HSE06+D3(BJ) gives NbOI2 in C2 a volume of 25.7 A^3/atom.